First-principles data

Crystal; Space group; Method; Result
PtCoTe4; P2/m; r²SCAN+rVV10; "elastic constant (C11) 54.8 GPa; elastic constant (C12) 28.2 GPa; elastic constant (C13) 29.5 GPa; elastic constant (C22) 145 GPa; elastic constant (C23) 56.9 GPa; elastic constant (C33) 151 GPa"
PrGeBO5; P31; r2SCAN; energy of formation -2.73 eV/atom
AuAgCs4As2; C2/m; r²SCAN+rVV10; "mean Bader charge (Cs) 0.70 e; mean Bader charge (Ag) -0.19 e; mean Bader charge (Au) -0.57 e; mean Bader charge (As) -1.02 e"
MnK2GeSe4; I-42m; r²SCAN+rVV10; "electron density of states mass 0.67 m_e; effective density of conduction states at 300 K 1.4e+19 per cm³; distance to the next conduction band of its spin 0.48 eV; hole mass 3.7 m_e; hole density of states mass 6.5 m_e; effective density of valence states at 300 K 4.1e+20 per cm³"